PBEsol+D3 gives a sheet of InGaSe2 (space group R3m, No. 160) (number of layers: 4) (remark: doubtful) an E_vac − E_CBM of 4.18 eV.